the aqueous cleavage of the Si-O bond of Si(C6H5)(OH)2-OSiH3 (a cluster model of a low-k film or a silane's monolayer) by water (3 further explicit waters, in pure water, associative path) was studied in ωB97M-V/SMD//B3LYP-D4 (remark: this method missed its lab check), where its Gibbs energy of activation at 25 °C taken as the largest increase from the reactants or any preceding minimum equals 87.4 kJ/mol and its common logarithm of the transition-state theory (TST) rate per bond per second in pure water at 25 °C equals -2.5.

Within r2SCAN meta-GGA, P substituting for Si at the C core of the Lomer edge dislocation in silicon carbide (SiC) (F4̄3m) (Burgers vector 1/2⟨110⟩, line along ⟨110⟩, glide plane (001), core structure: 5/7 ring, one defect per 12.3 Å of line) (remark: this method missed its lab check in Si; the crystal between the cell's cores is strongly sheared) is found to have an Eb to the dislocation (Eb > 0 attractive), EF − E_VBM = 0.34 eV of 0.65 eV and an Eb to the dislocation (Eb > 0 attractive), EF − E_VBM = 1.66 eV of 0.65 eV.

Within r2SCAN meta-GGA, scandium trialuminide (Al₃Sc) (Pm3̄m) (L12 structure, in uniaxial strain normal to (100), lateral lattice held) (remark: past the first instability in r2SCAN) is found to have a strain energy at 33% tensile strain of 523.6 meV atom⁻¹ and a strain energy at 36% tensile strain of 583.7 meV atom⁻¹.

Within DFT (PBEsol), the band of the Si-O stretch of OH bonded to Si (mixed with the motion of the slab's own bonds; Si-O stretch of O bonded to Mo and Si; the lower in wavenumber of 2 such; 5 modes per cell) at the reacting site after the step O-H* + O-MoCl4* → (O)2MoCl3* + HCl (earlier: MoCl5 binds at O-H and loses Cl as HCl) on a-SiO₂ (4.1 OH/nm²) (1.5 nm² cell) (remark: such values missed their lab check in r2SCAN+rVV10; one small patch, and a learned potential made the glass; another conformer than in r2SCAN+rVV10; the product may have lower forms) is found to have a harmonic vibrational frequency (intensity-weighted average) of 960 cm-1.